Computed values

## clean W(110), surface W atom (bonded to H and 10 W, and to B of the adsorbate; level with the adsorbate-free surface's top heavy atom; one of 2 alike) beside reacted B2H6 (split into BH3 (on W), BH2 (on W) and H (on W)), θ = 0.88 nm⁻²
r²SCAN ΔSCF on r²SCAN+rVV10 geometries results
remark: its lab check passed, but had no case like this; other products may be lower
W 4f7/2 XPS peak position on a Fermi-referenced binding-energy scale calibrated with one measured line: 31.13 eV
EB(W 4f7/2) − EB(substrate W 4f7/2): -0.26 eV
W 4f7/2 BE shift from the substrate line (initial-state part only): -0.18 eV
W 4f7/2 XPS shift due to final-state effects, measured from the substrate's own peak: -0.08 eV